Calculated properties

formula  space group  system  functional  remark  result
ZnTe with 10^17.62 phosphorus dopant atoms per cubic centimetre, synthesized at 1000 °C with the anion share set to 0  -  -  VASP (PBEsol)  in holes, at the solubility limit  log10 of the doping limit per cm³ 20.41
Zr2Ga2SiTe  Cmcm  -  r2SCAN+rVV10  -  density 6.78 g/cm³; energy above competing phases 89 meV/atom; cohesive energy 4.93 eV/atom; states at Fermi level 0.49 per eV per atom
La2ZnO4  Cmce  -  DFT-r2SCAN  -  formation energy -3.0 eV/atom
KThPt2  Pmmn  -  DFT-r2SCAN  -  magnetic moment 0.0 μB/atom
SnSe, doped with 10^17.5 cm⁻³ Na, grown at 700 °C with anion share 1 and 10^0 bar of hydrogen  -  -  VASP (PBEsol with hybrid band edges)  in holes, at the solubility limit  log10 of the doping limit per cm³ 20.44
Cs2Al2Si3O10  Fdd2  -  DFT-r2SCAN  -  formation energy -3.0 eV/atom
Ba2WMo3P4  P42/mcm  -  DFT-PBE  -  magnetic moment 0.0 μB/atom
FeTe2  Pa-3  (100) surface  r2SCAN+rVV10  -  surface energy 0.5 J/m2
Hf2ReCu (111)  Fm-3m  differently terminated  r2SCAN+rVV10  -  surface energy 2.4 J/m2
CaPdAs  P63/mmc  -  DFT-r2SCAN  -  magnetic moment 0.0 μB/atom
trilithium phosphate  P63mc  -  r2SCAN+rVV10  -  mean surface energy of the equilibrium shape 0.73 J/m²; share of the equilibrium shape on its main form of face 59 %; flatness of the equilibrium shape 1; elongation of the equilibrium shape 1.93; sphericity of the equilibrium shape 0.84; formation energy of a 5 nm particle -2.540 eV per atom
C49 hafnium disilicide  -  -  DFT-PBE  -  magnetic moment 0.0 μB/atom
ZnTe, doped with 10^20.6 cm⁻³ Cu and 10^16 cm⁻³ Cl, grown at 1000 °C with anion share 1  -  -  HSE (33% exact exchange) defect and phase energies in mass action  -  log10 of the solubility per cm³ 20.56; supersaturation 0.00902 eV
HgS2O7  C2/c  -  HSE06+D3  -  magnetic moment 0.0 μB/atom
ThSiTe  P4/nmm  -  r2SCAN+D4  -  magnetic moment 0.0 μB/atom
CuAlO2 with Mg and Ag doping levels of 10^20.3 and 10^16 cm⁻³ (growth conditions: 1000 °C, anion share 1, copper share 0.9)  -  -  HSE06 defect energies in mass-action equilibrium  -  log10 of the holes per cm³ 17.68; log10 of the compensating charge per cm³ 13.79; supersaturation 0.286 eV
10 um, 1E16/cm3 doped 3C-SiC drift region  -  -  PBE bands corrected to HSE06 with PBE electron-phonon scattering, in energy-diffusion and device equations  -  breakdown voltage 472 V
Ac2C2Te  C2/m  -  r2SCAN+rVV10  -  formation energy -0.9 eV/atom
Al2TeS2  Cmc21  P on S's site  r2SCAN+rVV10, against HSE06's band edges  -  defect's donor level, below the conduction-band bottom 3.09 eV; dopant's acceptor level above the valence-band top 0.89 eV; defect's deepest level, from the nearer band edge 0.89 eV
Sr3Y2Pd5  P4/mmm  -  DFT-r2SCAN  -  formation energy -0.7 eV/atom
Ba11Te3Se6F4  R-3m  -  DFT-r2SCAN  -  electronic permittivity by r2SCAN 4.47
RbSc(HPO3)2  P-3m1  -  DFT-r2SCAN  -  hole self-trapping energy 0.57 eV; depth of the self-trapped hole's level 1.65 eV
LiAl3B2O8  Pmc21  -  DD-r2SCANH  -  calculated band gap 10.7 eV
Rb2HfI6  Fm-3m  -  r2SCAN+rVV10  -  magnetic moment 0.0 μB/atom